DFT results

Crystal, Space group, Theory, Result
SnSmK, "P4/nmm, No. 129", r2SCAN meta-GGA, average volume per atom 41.7 Å³/atom
Re₃Ba₅O₁₅Cl, "P6₃cm, No. 185", HSE06 hybrid DFT, calculated minimum direct band gap 4.14 eV